Computed values

At the HSE06-D3(BJ)//r2SCAN+rVV10 level, the reaction [CHO2]* + Ru(EtCp)2 → EtCp* + [CHO2]Ru(EtCp) (Ru(EtCp)2 = bis(ethylcyclopentadienyl)ruthenium) at a full inhibitor layer of HCOOH (bound by HCOOH + OH* → CHO2* + H2O; 4.1 per nm²) on amorphous SiO2 surface with an OH density of 4.1 nm⁻² (1.45 nm² cell) (remark: not checked against measurements; one patch of a glass that a learned potential made; the slab has a lower form) shows a reaction energy from the separated reactants to the adsorbed products of 1.62 eV and a net reaction energy with reactants and products at infinite separation of 2.54 eV.
At the ωB97M-V//r2SCAN+rVV10 level, the reaction [C4H9S]* + HfCl4 → Cl* + [C4H9S]HfCl3* at a full inhibitor layer of butanethiol (bound by BuSH + OH* → C4H9S* + H2O; 3.1 per nm²), less one molecule per cell, on amorphous Ta2O5 surface with an OH density of 4.7 nm⁻² (1.27 nm² cell) (remark: not checked against measurements; one patch of a glass that a learned potential made; the slab has a lower form) shows a reaction energy from the separated reactants to the adsorbed products of -2.02 eV and a net reaction energy with reactants and products at infinite separation of 0.51 eV.
At the r2SCAN+rVV10 level, the reaction butanal → C4H7O* + H* (by C-H scission) on amorphous WO3 with 4.1 OH per nm² (a model of tungsten's native oxide) (1.46 nm² cell) (remark: not checked against measurements; one patch of a glass that a learned potential made) shows a reaction energy from the separated reactants to the adsorbed products of -0.39 eV.
At the rev-vdW-DF2 level, the reaction COH* → OH* + C* on Ru/Si-terminated CsCl-type RuSi(110) (remark: not checked against measurements) shows a reaction energy relative to isolated adsorbed species, without coadsorbate interactions of -0.23 eV.
According to optB88-vdW//r2SCAN+rVV10, the reaction N-H* + HfCp(NMe2)3 → N-Hf(NMe2)3* + CpH (HfCp(NMe2)3 = (cyclopentadienyl)tris(dimethylamido)hafnium) on AlN(0001) fully covered by NH2 and NH3 in a 3:1 ratio, one per top Al site (1.00 nm² cell) (remark: not checked against measurements; other bonds change too; the gaseous product is hardly bound there; the polar slab has an unscreened field) has a reaction energy from the separated reactants to the adsorbed products of 0.49 eV.
At the RPBE//rev-vdW-DF2 level, the reaction Al(EtCp)Cl* → Al(EtCp)* + Cl* on Al/Ni-terminated NiAl(110) (remark: this method puts whole depositions too far uphill) shows a reaction energy relative to isolated adsorbed species, without coadsorbate interactions of -0.03 eV.
According to rev-vdW-DF2, the reaction SiHBr3* → SiHBr2* + Br* on Si-terminated TiSi(210) (axes b < c < a) (remark: not checked against measurements) has a reaction energy relative to isolated adsorbed species, without coadsorbate interactions of -0.68 eV.
According to rev-vdW-DF2, CoH(PF3)2(ads) → CoH(PF3)(ads) + PF3(ads) on CoSi2(111) with Si termination (remark: this method puts whole depositions too far uphill) has a reaction energy relative to isolated adsorbed species, without coadsorbate interactions of -0.86 eV.
According to RPBE//r2SCAN+rVV10, the reaction C4H10O3P* + H2 → BuPO3H2 + H* at a full inhibitor layer of butylphosphonic acid (bound by BuPO3H2 → PC4H10O3* + ½ H2; 5.7 per nm²) on Ru(0001) (clean surface) (1.57 nm² cell) (remark: r2SCAN+rVV10 missed its lab check on layers' densities and losses; other bonds change too) has a net reaction energy with reactants and products at infinite separation of -2.31 eV and a desorption energy of the gaseous by-product of -3.17 eV.
According to r2SCAN on r2SCAN+rVV10 geometries, the reaction Si-O + H2O → Si-OH + H-O of one molecule with one Si-O bond in SiO2 glass with six Si atoms per OH group (represented by Si36O75H6) (at one 1.61 Å bond picked as typical, with the attacked Si bonded to 4 O, and the leaving O to 2 Si at an angle of 171° to the bond) (remark: the same calculation in r2SCAN+rVV10 missed its lab check on reaction energies; the glass is a bond-switching model) has an energy of the product minus that of the free molecule plus the empty glass of 0.04 eV.
At the RPBE//r2SCAN+rVV10 level, the reaction N-H* + Hf(NMe2)4 → N-Hf(NMe2)3* + HNMe2 (Hf(NMe2)4 = tetrakis(dimethylamido)hafnium) on (111)-oriented TiN terminated by a full monolayer of NH instead of the next plane of nitrogen (0.93 nm² cell) (remark: not checked against measurements; includes a surface proton's move; the gaseous product is hardly bound there) shows a reaction energy from the separated reactants to the adsorbed products of 2.58 eV.
At the rev-vdW-DF2 level, the reaction MoOBr2* → MoOBr* + Br* on Si-terminated Mo3Si(110) (remark: this method puts whole depositions too far uphill) shows a reaction energy relative to isolated adsorbed species, without coadsorbate interactions of 0.13 eV.
At the rev-vdW-DF2 on r2SCAN+rVV10 geometries level, the reaction Si-O + H2O → Si-OH + H-O of one molecule with one Si-O bond in B- and P-doped silica glass with B:P:Si = 3:2:14 (simulated as Si28B6P4O75) (mean over 3 typical bonds) (remark: the same calculation in r2SCAN+rVV10 missed its lab check on reaction energies; the glass is a bond-switching model) shows an energy of the product minus that of the free molecule plus the empty glass of 0.24 eV.
At the optB88-vdW//rev-vdW-DF2 level, CCHCHCC(a) → CHCHCC(a) + C(a), IrAl(110), Al/Ir termination (remark: not checked against measurements) shows a reaction energy relative to isolated adsorbed species, without coadsorbate interactions of 0.98 eV.
At the r2SCAN+rVV10 level, the reaction MoO2Cl2 → MoO2Cl* + Cl* at a full inhibitor layer of phenol (bound by phenol → C6H5O* + ½ H2; 2.6 per nm²) on Mo(110) (clean surface) (1.54 nm² cell) (remark: not checked against measurements) shows a reaction energy from the separated reactants to the adsorbed products of -0.37 eV.
According to r2SCAN+rVV10//rev-vdW-DF2, SiH2 transfer from adsorbed cyclo[CH(SiH2)CHCHCHCH] to the Si-terminated IrSi(011) surface (indexed with b < a < c) to leave adsorbed Cp (remark: not checked against measurements) has a reaction energy relative to isolated adsorbed species, without coadsorbate interactions of 0.30 eV.
According to rev-vdW-DF2//r2SCAN+rVV10, the reaction [C6H6N]* + MoOF4 → F* + [C6H6N]MoOF3 at a full inhibitor layer of aniline (bound by aniline + OH* → C6H6N* + H2O; 4.5 per nm²) on amorphous Al2O3 surface with an OH density of 7.2 nm⁻² (1.11 nm² cell) (remark: not checked against measurements; one patch of a glass that a learned potential made; the slab has a lower form) has a net reaction energy with reactants and products at infinite separation of -0.19 eV.
According to rev-vdW-DF2//r2SCAN+rVV10, the etch step Cl2(g) → 2 Cl (each on 3 Co) (Cl2 breaking its Cl-Cl bond) on clean Co(0001) slab (0.84 nm² cell) (remark: not checked against measurements) has a ΔE_rxn (separated reactants → product) of -4.66 eV.
According to r2SCAN+rVV10//rev-vdW-DF2, the reaction Si2* → 2 Si* on Si-terminated NbSi2(10-12) (remark: not checked against measurements) has a reaction energy relative to isolated adsorbed species, without coadsorbate interactions of 0.52 eV.
At the rev-vdW-DF2 level, the reaction SiBrI* → SiBr* + I* on Si-terminated TaSi2(10-12) (remark: not checked against measurements; the surface itself rearranges) shows a reaction energy relative to isolated adsorbed species, without coadsorbate interactions of -0.97 eV.
According to rev-vdW-DF2, the reaction AlH(N(CH3)2)2* → AlH(N(CH3)2)* + N(CH3)2* on Al-terminated Al3Ti(110) (remark: this method puts whole depositions too far uphill) has a reaction energy relative to isolated adsorbed species, without coadsorbate interactions of 0.22 eV.
According to r2SCAN+rVV10//rev-vdW-DF2, H atom transfer from adsorbed CH3C(CH2)N to the Si-terminated NiSi2(111) surface, leaving CH2C(CH2)N* (remark: not checked against measurements) has a reaction energy relative to isolated adsorbed species, without coadsorbate interactions of -0.08 eV.
At the optB88-vdW//rev-vdW-DF2 level, the reaction CH2CH* + O* → CH2C* + OH* on W(110) (remark: not checked against measurements) shows a reaction energy relative to isolated adsorbed species, without coadsorbate interactions of 1.08 eV.
At the r2SCAN+rVV10//rev-vdW-DF2 level, the elementary step Al(CH3)2Br* → Al(CH3)Br* + CH3* on Al3Sc(111) with mixed Al/Sc termination (remark: this method puts whole depositions too far uphill) shows a reaction energy relative to isolated adsorbed species, without coadsorbate interactions of -0.22 eV.